Calculated properties

RhNiP (No. 129), Au on the Ni site, 1 of 8 replaced | AM05 | density of electronic states g(E) within roughly 0.4 eV on either side of the Fermi level: 0.257 states/eV per atom
PbSnTe2, (11-20) slab, thickness ≈ 9 Å, indexed as {110} in the underlying cubic cell, S substituted for the outermost Te | PBEsol | calculated electronic band gap: 0.74 eV
Hf2Au3(100) (No. 129), 7.0 Å slab | r2SCAN | ⟨dNN⟩: 2.766 Å | slab thickness d between the centres of the outermost atoms: 5.308 Å | shortest interatomic contact: 2.743 Å
HgGa2S2Se2 (No. 5) | PBEsol | Voigt–Reuss–Hill shear modulus: 21.64 GPa | isotropic Young's modulus in the Voigt–Reuss–Hill (VRH) scheme: 54.77 GPa | Poisson's ratio νH in the Hill approximation: 0.266